First-principles data

With LC-ωPBE-D3(BJ)/SMD//B3LYP-D4, we obtain for the aqueous cleavage of the Si-O bond of Si(OH)3-OAl(OH)3⁻ (a cluster model of a silicate of Al) by acid hydrolysis with H3O⁺ (3 further explicit waters, etchant at 1 mol/L, associative path) (remark: this method missed its lab check; the change with temperature is unreliable; the metal has fewer neighbors than in many solids, so may react far more easily than its film; the metal may hold too few waters; forms with a further bridge, which can be much lower, were left out) a base-10 logarithm of the per-bond Eyring rate in s⁻¹ at 80 °C and an etchant concentration of 1 mol L⁻¹ of 0.6.
With LC-ωPBE-D3(BJ)/SMD//B3LYP-D4, we obtain for the Si-Si bond-cleavage reaction of SiH2(NH2)-SiH3 with HF in aqueous medium (Si-rich silicon nitride cluster model) (3 further explicit waters, etchant at 1 mol/L, associative path) (remark: this method missed its lab check; the change with temperature is unreliable; probably overstates the barrier, as another protonated group would leave first) a base-10 logarithm of the per-bond Eyring rate in s⁻¹ at 80 °C and an etchant concentration of 1 mol L⁻¹ of -2.1.
With LC-ωPBE-D3(BJ)/SMD//B3LYP-D4, we obtain for the reaction of the OH⁻ anion with In(OH)2(H2O)–PH2 (model compound for InP) that cleaves the In–P linkage in water (6 further explicit waters, etchant at 1 mol/L, hydrolysis) (remark: this method missed its lab check; the change with temperature is unreliable; the metal has fewer neighbors than in many solids, so may react far more easily than its film; the metal may hold too few waters; ωB97M-V's barriers on metals are below measured ones) a base-10 logarithm of the per-bond Eyring rate in s⁻¹ at 80 °C and an etchant concentration of 1 mol L⁻¹ of -1.8.
Calculations on the reaction of the OH⁻ anion with SiF3–OSiH3 (model compound for SiO2) that cleaves the Si–O linkage in water (6 further explicit waters, etchant at 1 mol/L, associative path) with PBE0-D3(BJ)/SMD//B3LYP-D4 (remark: this method missed its lab check; the change with temperature is unreliable) yield a base-10 logarithm of the per-bond Eyring rate in s⁻¹ at 80 °C and an etchant concentration of 1 mol L⁻¹ of 4.9.
With r²SCAN-D4/SMD//B3LYP-D4, we obtain for Hf–O bond cleavage by H3PO4 in the hafnium silicate cluster model Hf(OH)3-OSi(OH)3 in aqueous solution (3 further explicit waters, etchant at 1 mol/L, a path on which the metal first binds the new group) (remark: this method missed its lab check; the metal has fewer neighbors than in many solids, so may react far more easily than its film; the metal may hold too few waters; ωB97M-V's barriers on metals are below measured ones; forms with a further bridge, which can be much lower, were left out) a base-10 logarithm of the per-bond Eyring rate in s⁻¹ at 25 °C and an etchant concentration of 1 mol L⁻¹ of 3.8.
With LC-ωPBE-D3(BJ)/SMD//B3LYP-D4, we obtain for attack of two HF on the Si–O bond of Si(OH)3-OB(OH)2 (borosilicate glass cluster model) in water (3 further explicit waters, etchant at 1 mol/L, its parts already together, associative path) (remark: this method missed its lab check; the change with temperature is unreliable) a log10 k (Eyring, per bond, k in s⁻¹, 80 °C, 1 M preassociated etchant) of 2.3.
Calculations on the aqueous cleavage of the Si-N bond of Si(NH2)2(OH)-NHSiH3 (a cluster model of silicon nitride) by acid hydrolysis with H3O⁺ (2 further explicit waters, etchant at 1 mol/L, associative path) with LC-ωPBE-D3(BJ)/SMD//B3LYP-D4 (remark: this method missed its lab check; the change with temperature is unreliable; probably overstates the barrier, as another protonated group would leave first; ωB97M-V's Si-N barriers are far below those from measured etch rates) yield a base-10 logarithm of the per-bond Eyring rate in s⁻¹ at 80 °C and an etchant concentration of 1 mol L⁻¹ of 4.6 and a base-10 logarithm of the per-bond Eyring rate in s⁻¹ at 160 °C and an etchant concentration of 1 mol L⁻¹ of 5.8.
Calculations on Si–O bond cleavage by H3PO4 in the low-k organosilicate cluster model Si(OSiH3)2(CH3)-OSiH3 in aqueous solution (3 further explicit waters, etchant at 1 mol/L, associative path) with ωB97M-V/C-PCM//B3LYP-D4 (remark: this method missed its lab check; the change with temperature is unreliable) yield a base-10 logarithm of the per-bond Eyring rate in s⁻¹ at 80 °C and an etchant concentration of 1 mol L⁻¹ of -2.8 and a base-10 logarithm of the per-bond Eyring rate in s⁻¹ at 160 °C and an etchant concentration of 1 mol L⁻¹ of -1.9.
With ωB97M-V/C-PCM//B3LYP-D4, we obtain for Si(NHSiH3)(NH2)2-NH2 + HO2⁻ (O-O intact) in aqueous solution, Si-N bond cleavage (silicon nitride cluster model) (3 further explicit waters, etchant at 1 mol/L, associative path) (remark: this method missed its lab check; the change with temperature is unreliable; ωB97M-V's Si-N barriers are far below those from measured etch rates) a base-10 logarithm of the per-bond Eyring rate in s⁻¹ at 80 °C and an etchant concentration of 1 mol L⁻¹ of 4.6.
With LC-ωPBE-D3(BJ)/SMD//B3LYP-D4, we obtain for the reaction in which OH⁻ cleaves the Zr–N bond of ZrF3-NHZr(OH)3, a model fragment of an oxidised zirconium nitride surface, in an aqueous medium (3 further explicit waters, etchant at 1 mol/L, hydrolysis) (remark: this method missed its lab check; the change with temperature is unreliable; the metal has fewer neighbors than in many solids, so may react far more easily than its film; the metal may hold too few waters; ωB97M-V's barriers on metals are below measured ones; forms with a further bridge, which can be much lower, were left out) a base-10 logarithm of the per-bond Eyring rate in s⁻¹ at 80 °C and an etchant concentration of 1 mol L⁻¹ of 0.1.
Calculations on the aqueous cleavage of the Si-O bond of SiF3-OSiH3 (a cluster model of SiO2) by HF2⁻ (4 further explicit waters, etchant at 1 mol/L, associative path) with PBE0-D3(BJ)/SMD//B3LYP-D4 (remark: this method missed its lab check; the change with temperature is unreliable) yield a base-10 logarithm of the per-bond Eyring rate in s⁻¹ at 80 °C and an etchant concentration of 1 mol L⁻¹ of 6.8.
Calculations on Ti–O bond cleavage in Ti(OH)3-OTi(OH)3 (a cluster model of TiO2) by HF in aqueous solution (no further explicit waters, etchant at 1 mol/L, a path on which the metal first binds the new group) with r²SCAN-D4/SMD//B3LYP-D4 (remark: this method missed its lab check; the change with temperature is unreliable; the metal has fewer neighbors than in many solids, so may react far more easily than its film; the metal may hold too few waters; ωB97M-V's barriers on metals are below measured ones; forms with a further bridge, which can be much lower, were left out) yield a base-10 logarithm of the per-bond Eyring rate in s⁻¹ at 80 °C and an etchant concentration of 1 mol L⁻¹ of 3.2.
With ωB97M-V/SMD//B3LYP-D4, we obtain for the aqueous oxidation of the Si-H bond of Si(SiH3)(CH3)(OH)-H (a cluster model of silicon with carbon) by peracetic acid (3 further explicit waters, etchant at 1 mol/L, multistep oxidation) (remark: this method missed its lab check) a base-10 logarithm of the per-bond Eyring rate in s⁻¹ at 25 °C and an etchant concentration of 1 mol L⁻¹ of -6.3 and a log k2 (Eyring, per bond, k2 in M⁻¹ s⁻¹, 25 °C, infinite dilution) of -6.3.
Calculations on Si-H bond breaking by aqueous OH⁻ etchant on silicon (SiH(SiH3)F-H cluster model) (3 further explicit waters, etchant at 1 mol/L, associative path) with r²SCAN-D4/SMD//B3LYP-D4 (remark: this method missed its lab check; the change with temperature is unreliable; another path, with a much lower barrier, may be taken instead; rough, as its top isn't a saddle) yield a base-10 logarithm of the per-bond Eyring rate in s⁻¹ at 80 °C and an etchant concentration of 1 mol L⁻¹ of 7.4.
Calculations on the aqueous cleavage of the Si-Si bond of SiF-Si at a corner of a ten-atom cage cut from silicon and capped with H, as on a (111) face (a cluster model of silicon) by acid hydrolysis with H3O⁺ (3 further explicit waters, etchant at 1 mol/L, associative path) with PBE0-D3(BJ)/SMD//B3LYP-D4 (remark: this method missed its lab check; the change with temperature is unreliable; rough, as its top isn't a saddle; a lower path may exist; probably too high, as the hydronium must stay beside the bond) yield a base-10 logarithm of the per-bond Eyring rate in s⁻¹ at 80 °C and an etchant concentration of 1 mol L⁻¹ of -13.4 and a base-10 logarithm of the per-bond Eyring rate in s⁻¹ at 160 °C and an etchant concentration of 1 mol L⁻¹ of -10.5.
With PBE0-D3(BJ)/SMD//B3LYP-D4, we obtain for the aqueous cleavage of the Si-O bond of Si(OH)2F-OSi(OH)3 (a cluster model of SiO2) by F⁻ (6 further explicit waters, etchant at 1 mol/L, associative path) (remark: this method missed its lab check; the change with temperature is unreliable) a base-10 logarithm of the per-bond Eyring rate in s⁻¹ at 80 °C and an etchant concentration of 1 mol L⁻¹ of 3.4.
Calculations on B–N bond rupture of B(NH2)2–NHB(NH2)2, a boron nitride cluster model, by water-solvated HF (3 further explicit waters, etchant at 1 mol/L, associative path) with r²SCAN-D4/SMD//B3LYP-D4 (remark: this method missed its lab check; the change with temperature is unreliable; probably overstates the barrier, as another protonated group would leave first) yield a base-10 logarithm of the per-bond Eyring rate in s⁻¹ at 80 °C and an etchant concentration of 1 mol L⁻¹ of 6.7.
Calculations on the reaction Si(CH2Cl)(CH3)2-OSiH3 + OH⁻ (aqueous Si–O cleavage, cluster model for silylated oxides or low-k films) (3 further explicit waters, etchant at 1 mol/L, associative path) with PBE0-D3(BJ)/SMD//B3LYP-D4 (remark: this method missed its lab check; the change with temperature is unreliable) yield a base-10 logarithm of the per-bond Eyring rate in s⁻¹ at 80 °C and an etchant concentration of 1 mol L⁻¹ of 0.7.
Calculations on HF cleavage of the Si-O bond in Si(CH2CH2CF3)(OH)2-OSiH3, a cluster model of a low-k film or silane monolayer, in aqueous solution (3 further explicit waters, etchant at 1 mol/L, associative path) with PBE0-D3(BJ)/SMD//B3LYP-D4 (remark: this method missed its lab check; the change with temperature is unreliable) yield a base-10 logarithm of the per-bond Eyring rate in s⁻¹ at 80 °C and an etchant concentration of 1 mol L⁻¹ of 1.5.
Calculations on aqueous hydrolytic cleavage of Si-N in Si(NH2)2-NH within the Si(NH2)2NH(SiH2NH)3 ring, a model for silicon nitride (3 further explicit waters, in pure water, associative path) with PBE0-D3(BJ)/SMD//B3LYP-D4 (remark: this method missed its lab check; the change with temperature is unreliable; ωB97M-V's Si-N barriers are far below those from measured etch rates) yield a common logarithm of the transition-state theory (TST) rate per bond per second in pure water at 80 °C of 0.0 and a common logarithm of the transition-state theory (TST) rate per bond per second in pure water at 160 °C of 0.7.
Calculations on the aqueous-phase reaction of GeH3-OH with F⁻ that breaks the Ge–O bond (3 further explicit waters, etchant at 1 mol/L, associative path) with r²SCAN-D4/SMD//B3LYP-D4 (remark: this method missed its lab check; the change with temperature is unreliable; rough, as its top isn't a saddle) yield a base-10 logarithm of the per-bond Eyring rate in s⁻¹ at 80 °C and an etchant concentration of 1 mol L⁻¹ of -0.5.
Calculations on the aqueous cleavage of the Si-O bond of SiF-O at a bridgehead of the cage Si(OSiH2O)3SiH (a cluster model of SiO2) by H3PO4 (3 further explicit waters, etchant at 1 mol/L, associative path) with LC-ωPBE-D3(BJ)/SMD//B3LYP-D4 (remark: this method missed its lab check; the change with temperature is unreliable) yield a base-10 logarithm of the per-bond Eyring rate in s⁻¹ at 80 °C and an etchant concentration of 1 mol L⁻¹ of 2.4 and a base-10 logarithm of the per-bond Eyring rate in s⁻¹ at 160 °C and an etchant concentration of 1 mol L⁻¹ of 2.3.
Calculations on the aqueous-phase reaction of Ge(OH)3-OH with F⁻ that breaks the Ge–O bond (3 further explicit waters, etchant at 1 mol/L, associative path) with DLPNO-CCSD(T)/CBS//B3LYP-D4 plus ωB97M-V/SMD solvation (remark: this method missed its lab check; the change with temperature is unreliable) yield a base-10 logarithm of the per-bond Eyring rate in s⁻¹ at 80 °C and an etchant concentration of 1 mol L⁻¹ of -0.4.
Calculations on neutral Ti–O bond hydrolysis in Ti(OH)2F–OTi(OH)3 (TiO2 cluster model) in water (3 further explicit waters, in pure water, hydrolysis) with r²SCAN-D4/SMD//B3LYP-D4 (remark: this method missed its lab check; the metal has fewer neighbors than in many solids, so may react far more easily than its film; the metal may hold too few waters; ωB97M-V's barriers on metals are below measured ones; forms with a further bridge, which can be much lower, were left out) yield a common logarithm of the transition-state theory (TST) rate per bond per second in pure water at 25 °C of 4.7.